DFT results

Mo at the hcp Ru (21-31) twin grain boundary, one Ru atom replaced by solute per 0.93 nm² of GB, 2.4 Å from the boundary plane; r²SCAN (remark: this method missed its lab check); energy change on moving the solute from a substitutional site in bulk Ru to the segregation site -0.16 eV
Co segregated to the coincidence interface between Ru(0001) and O-terminated alpha-quartz SiO2(0001), most compressed Ru site substituted (one solute per 0.82 nm²), 13:4 commensurate cells, misorientation 13.9°, SiO2 strains -0.9% and -0.9%; r²SCAN (remark: not checked against measurements; an idealized interface, with no sites tried inside the SiO2); energy change on moving the solute from a substitutional site in bulk Ru to the segregation site -0.38 eV
P at the coincidence interface of Ru(0001) with Ta-terminated WC-type TaN(0001), substituting on the most compressed Ru site, one solute atom per 1.01 nm², matched at 16:13 surface cells, rotated by 13.9°, TaN strained by 2.2% and 2.2%; r²SCAN (remark: not checked against measurements; an idealized interface, with no sites tried inside the TaN); energy change on moving the solute from a substitutional site in bulk Ru to the segregation site -0.31 eV
Mo-doped Ru(0001)/bcc Ta(110) coincidence interface, substituting on the most open Ru site, one solute atom per 0.76 nm², matched at 6:5 surface cells, rotated by 19.5°, Ta strained by 0.2% and -1.8%; r²SCAN (remark: not checked against measurements; an idealized interface, with no sites tried inside the Ta); energy change on moving the solute from a substitutional site in bulk Ru to the segregation site 0.24 eV
interfacial Co in the Ru(0001)/β-Si3N4(0001) coincidence-lattice supercell, most compressed Ru site substituted (one solute per 1.58 nm²), 25:3 commensurate cells, misorientation 30°, Si3N4 strains 2.6% and 2.6%; r²SCAN (remark: not checked against measurements; an idealized interface, with no sites tried inside the Si3N4); energy change on moving the solute from a substitutional site in bulk Ru to the segregation site -0.35 eV
copper segregated at the Ru(0001)∥N-terminated wz-AlN(000-1) coincidence interface, solute at the most open of the Ru sites, 0.76 nm² of interface per solute, matching 4:3 surface unit cells, rotated 30°, AlN at 0.5% and 0.5% strain; r²SCAN (remark: not checked against measurements; an idealized interface, with no sites tried inside the AlN); energy change on moving the solute from a substitutional site in bulk Ru to the segregation site -0.64 eV
Si at the coincidence interface of Ru(0001) with Al-terminated α-Al2O3(0001), 1 solute per 0.76 nm², 3:1 surface unit cell match, twist angle 30°, Al2O3 strain -1.6% and -1.6%; RPBE (remark: not checked against measurements; an idealized interface, with no sites tried inside the Al2O3; the cell's two interfaces act on each other across the thin layer); min E_seg vs. substitutional solute in bulk Ru (E_seg < 0: segregation favored) -0.61 eV
tungsten segregated at the Ru(0001)∥TiN(001) coincidence interface, solute occupying an Ru site 3.1 Å from the interface plane, one per 1.01 nm², surface cells matched 16:11, rotated by 4.3°, TiN strained 3.1% and -0.2%; r²SCAN (remark: not checked against measurements; an idealized interface, with no sites tried inside the TiN); energy change on moving the solute from a substitutional site in bulk Ru to the segregation site -0.38 eV
Ti at the coincidence interface of Ru(0001) with Ti(0001), one solute atom per 1.01 nm², matched at 16:13 surface cells, rotated by 13.9°, Ti strained by 2.2% and 2.2%; PBEsol (remark: not checked against measurements; an idealized interface, with no sites tried inside the Ti); min E_seg vs. substitutional solute in bulk Ru (E_seg < 0: segregation favored) -0.27 eV